First-principles data

1. V_O with added N near the a-HfO2/a-In2O3 interface, distance from interface 1 into the amorphous HfO2: 1.0 Å: HSE06 (remark: one site in one model; the defect moves or rebonds away from this site; includes a wider rearrangement of the stack; this method missed its lab check) (+5/+4) charge transition level above the VBM of amorphous In2O3 1.28 eV, (+4/+2) charge transition level above the VBM of amorphous In2O3 1.70 eV